First-principles data

Formula & Space group & Theory & Remark & Result \\
\hline
Ba$_{8}$Ag$_{3}$Au & R-3m & r2SCAN+rVV10 & - & exfoliation energy 31.0 meV/Å²; exfoliation energy 205 meV/atom; layer states at Fermi level 0.76 per eV per atom; layer work function 2.55 eV; layer thickness between outermost nuclei 3.49 Å \\
V3SBr6Cl & Cm & r2SCAN+U+rVV10 & - & exfoliation energy 14.7 meV/Å²; exfoliation energy 61 meV/atom; layer step in vacuum level 0.14 eV; layer net moment 6 μB per formula unit; layer thickness between outermost nuclei 2.97 Å \\
C2H2CuN3 & P-1 & r2SCAN+rVV10 & - & exfoliation energy 20.9 meV/Å²; exfoliation energy 36 meV/atom; layer ionisation energy 4.25 eV; layer electron affinity 1.82 eV \\
CdPuO$_{2}$(TeO$_{3}$)$_{2}$ & C2/m & r2SCAN+rVV10 & - & exfoliation energy 36.3 meV/Å²; exfoliation energy 91 meV/atom; layer ionisation energy 5.70 eV \\
SmBr$_{3}$ & Cmcm & r2SCAN+rVV10 & 4f levels left out & exfoliation energy 15.1 meV/Å²; exfoliation energy 69 meV/atom; layer ionisation energy 7.17 eV; layer electron affinity 3.76 eV; layer thickness between outermost nuclei 4.33 Å \\
RhSbS$_{3}$ & P2$_{1}$/m & r2SCAN+rVV10 & - & exfoliation energy 19.1 meV/Å²; exfoliation energy 44 meV/atom; exfoliation energy from a better stacking 20.0 meV/Å² \\
Cr$_{2}$O$_{5}$ & Pmmn & r2SCAN+U+rVV10 & - & exfoliation energy 18.7 meV/Å²; exfoliation energy 52 meV/atom; layer ionisation energy 7.51 eV; layer electron affinity 5.80 eV \\
LiCrP$_{2}$Se$_{6}$ & C2 & r2SCAN+rVV10 & - & exfoliation energy 16.1 meV/Å²; exfoliation energy 55 meV/atom; layer ionisation energy 6.07 eV; layer electron affinity 4.40 eV; layer net moment 3 μB per formula unit \\